DFT results

Formula  Symmetry  System  Method  Remark  Result  measured
Au₁₄AgAl  No. 123  neutral vacant Au site (VAu) (site 4 of 5), 32-atom cell, from the pure elements  r2SCAN  -  formation enthalpy 0.42 eV  -
Hf₂PdSi₂  No. 127  -  PBEsol  -  DOS near EF (about ±0.4 eV) 0.348 states/eV per atom  -
(110)-oriented cadmium fluoride surface  No. 136  18.1 Å film  HSEsol+SOC  -  VBM depth below vacuum 9.34 eV  CdF2 (Fm-3m): ionisation energy = 11.7 eV (photoemission threshold, Ar-sputtered and annealed surface, UPS)
monoclinic indium germanate  -  Mn dopant on a Ge site (MnGe), 1 in 6  PBEsol  -  net spin magnetisation per cell 3 Bohr magnetons; maximum spin magnetic moment on a single atom 2.285 Bohr magnetons  -
ZnIn2S4  -  Pb substituting for In (4-fold site) in a sheet, 1 in 8  r2SCAN  doubtful  WF 5.87 eV  -
(110)-oriented Hf₂NiC surface  No. 63  9.8 Å film  HISS  -  WF 3.28 eV  -
(110)-oriented Hf₃Mn₂Pd surface  No. 123  9.0 Å film  r2SCAN  -  DOS near EF (about ±0.2 eV) 0.715 states/eV per atom; spin polarisation near the Fermi level -10.52 %; maximum spin magnetic moment on a single atom 3.482 Bohr magnetons  -
ZrTi₅NbBi  No. 38  -  r2SCAN+SOC  doubtful: the cell and its end members may not have kept one structure  energy of mixing ΔE_mix (reference states: Ti₆NbBi and Zr₆NbBi, both in space group Amm2) 6.075 meV atom⁻¹  -